Crystal	Space group	Case	Functional	Remark	A_iso(¹⁹⁷Au) [MHz]	Axial hyperfine constant b of the ¹⁹⁷Au nucleus (where A∥ = a + 2b) [MHz]
3C-SiC	F4̄3m	Au(Si) defect, 3C polytype, charge +1, spin 1, about C1 symmetry, nucleus: Au with 4 C at 2.10 to 2.12 Å, part of the defect, 2.12 Å from the atom with the most spin	PBEsol on HSE06 geometries	transition-metal guests' couplings missed their lab check; the ground state is unsure; the orbital term is left out, and may be large	-33.3	-7.26